ωB97X-D3(BJ) gives gaseous Ir(OH) (name: hydroxoiridium) an ω_1 (harmonic, 3 modes in ascending order) of 690 cm⁻¹, an ω_2 (harmonic, 3 modes in ascending order) of 956 cm⁻¹ and an ω_3 (harmonic, 3 modes in ascending order) of 3795 cm⁻¹. r2SCAN predicts that P on Si's site next to P on Si's site in beta-Si3N4 in P63/m (charge -2, C1 symmetry, local vibrational mode: the 3rd highest of 4 found about its light atoms, in a phonon gap) (remark: its lab check passed, but had no case like this; further local modes may be missing) has a harmonic vibrational wavenumber of 800 cm⁻¹. PBEsol gives the band of the bend of SiH bonded to Ge and two Si (2 modes per cell) at the reacting site after the step Cl* + H* → HCl(g) (with one atom from each of two neighbouring top atoms that aren't dimerised (SiH-Cl and GeH-H); each site atom also has an outer H) on Si(001)-2×1 with adsorbed H on all spectator sites (A_cell = 2.4 nm²) (remark: the product may have lower forms) an intensity-weighted mean harmonic frequency of 586 cm⁻¹. r2SCAN gives N on O's site next to interstitial H in α-Al2O3 in R-3c (charge 0, C1 symmetry, local vibrational mode: the highest of 3, mainly a stretch of N-H) a harmonic vibrational wavenumber of 3387 cm⁻¹, a harmonic vibrational frequency of the deuterated defect (H → D) of 2470 cm⁻¹ and a harmonic frequency ω with nitrogen-15 substituted for the defect's nitrogen-14 atom of 3380 cm⁻¹. ωB97X-D3(BJ) predicts that gaseous RuClBr⁻ (quartet, anion of: bromochlororuthenium) has an ω_1 (harmonic, 4 modes in ascending order) of 67 cm⁻¹, an ω_2 (harmonic, 4 modes in ascending order) of 68 cm⁻¹, an ω_3 (harmonic, 4 modes in ascending order) of 216 cm⁻¹ and an ω_4 (harmonic, 4 modes in ascending order) of 328 cm⁻¹. ωB97X-D3(BJ) predicts that gaseous BCl3⁺ (doublet, cation of: boron trichloride) has an ω_1 (harmonic, 6 modes in ascending order) of 230 cm⁻¹, an ω_2 (harmonic, 6 modes in ascending order) of 241 cm⁻¹, an ω_3 (harmonic, 6 modes in ascending order) of 384 cm⁻¹, an ω_4 (harmonic, 6 modes in ascending order) of 489 cm⁻¹, an ω_5 (harmonic, 6 modes in ascending order) of 680 cm⁻¹ and an ω_6 (harmonic, 6 modes in ascending order) of 1173 cm⁻¹. r²SCAN+rVV10 predicts that the band of the O-C stretch of C bonded to Mo and O (the lower in wavenumber of 2 such; one mode per cell) at the reacting site after the step Mo(CO)6 → Mo(CO)5* + CO on hydroxylated m-HfO2(-111) (2.3 terminal OH and 2.3 μ-OH per nm²) (A_cell = 1.3 nm²) (remark: such values missed their lab check in r2SCAN+rVV10; the product may have lower forms) has an ω_harm of 1880 cm⁻¹ and a harmonic wavenumber after deuteration (H → D) of 1879 cm⁻¹. rev-vdW-DF2 predicts that the band of the torsion of NH2 bonded to Ga (mixed with the Ga-N stretch of NH2 bonded to Ga; the 2nd highest in wavenumber of 4 such; 2 modes per cell) on GaN(0001), with NH2 on three in four of the top Ga atoms and NH3 on the rest (1.0 nm² cell) (remark: the slab has an unscreened polarization field) has an intensity-weighted mean harmonic frequency of 512 cm⁻¹. rev-vdW-DF2 gives the band of the O-H stretch of OH bonded to Hf and Si (one mode per cell) at the reacting site after the step Hf-O-H* + SiCl4 → Hf-O-SiCl3* + HCl (earlier: HfCl4 binds at O-H and loses Cl as HCl, then H2O replaces the grafted group's Cl with OH, releasing HCl (three times)) on (101) surface of α-cristobalite SiO2 with 4.9 Q³ silanols/nm² (A_cell = 1.6 nm²) (remark: such values missed their lab check in r2SCAN+rVV10; the product may have lower forms) an ω_harm of 3583 cm⁻¹. ωB97X-D3(BJ) predicts that gaseous ReCl2⁺ (quintet, cation of: rhenium dichloride) has an ω_1 (harmonic, 3 modes in ascending order) of 93 cm⁻¹, an ω_2 (harmonic, 3 modes in ascending order) of 475 cm⁻¹ and an ω_3 (harmonic, 3 modes in ascending order) of 484 cm⁻¹. ωB97X-D3(BJ) predicts that gaseous HfCl2Br (name: bromodichlorohafnium) has an ω_1 (harmonic, 6 modes in ascending order) of 47 cm⁻¹, an ω_2 (harmonic, 6 modes in ascending order) of 69 cm⁻¹, an ω_3 (harmonic, 6 modes in ascending order) of 84 cm⁻¹, an ω_4 (harmonic, 6 modes in ascending order) of 266 cm⁻¹, an ω_5 (harmonic, 6 modes in ascending order) of 384 cm⁻¹ and an ω_6 (harmonic, 6 modes in ascending order) of 395 cm⁻¹. r2SCAN gives Al on Ga's site next to interstitial O in InGaZnO4 in P2/m (Ga and Zn ordered in rows, charge +1, C1 but nearly Cs symmetry, local vibrational mode: the 3rd highest of 3) (remark: its lab check passed, but had no case like this; a nearby empty level may soften the modes too much; may lie within the host's longitudinal optical band) a harmonic vibrational wavenumber of 706 cm⁻¹. r²SCAN+rVV10 gives the band of the symmetric Ru-N stretch of N bonded to two C and two Ru (mixed with the motion of the slab's own bonds; one mode per cell) at the reacting site before the step NMe2* + H* → HNMe2 (earlier: HNMe2 dissociates at a bond to H) on clean Ru(0001) (A_cell = 1.0 nm²) (remark: such values missed their lab check in r2SCAN+rVV10) an ω_harm of 317 cm⁻¹ and a harmonic wavenumber after deuteration (H → D) of 294 cm⁻¹. rev-vdW-DF2 predicts that the band of the rock of CH2 bonded to C and N (mixed with the rock of CH3 bonded to C; rock of CH3 bonded to N; the higher in wavenumber of 2 such; one mode per cell) at the reacting site after the step N-H* + Hf(NEtMe)4 → N-Hf(NEtMe)3* + HNEtMe on AlN(10-10) passivated with one NH2 group on every outermost Al and one H atom on every outermost N (A_cell = 0.9 nm²) (remark: the product may have lower forms) has an ω_harm of 1124 cm⁻¹. ωB97X-D3(BJ) predicts that gaseous NiBr2 (name: nickel dibromide) has an ω_1 (harmonic, 4 modes in ascending order) of 60 cm⁻¹, an ω_2 (harmonic, 4 modes in ascending order) of 61 cm⁻¹, an ω_3 (harmonic, 4 modes in ascending order) of 223 cm⁻¹ and an ω_4 (harmonic, 4 modes in ascending order) of 421 cm⁻¹. r2SCAN predicts that the point defect H_i in 4H-silicon carbide (4H polytype, charge -1, C3v symmetry, local vibrational mode: the highest of 2) has a harmonic vibrational wavenumber of 1494 cm⁻¹, a vibrational wavenumber in the harmonic approximation using a cell with 96 sites and a single k point of 1496 cm⁻¹ and a harmonic vibrational frequency of the deuterated defect (H → D) of 1097 cm⁻¹.